DFT results

RuCp2 adsorbed on GaAs(110), with one OH on each top Ga and one H on each top As, coverage 0.74 per nm², intact
functional: r²SCAN+rVV10
remark: the surface is metastable, as it has a lower form
nearest nonbonded approach of adsorbate Ru to surface H: 2.61 Å
maximum adsorption-induced Ru–C bond length change: 0.020 Å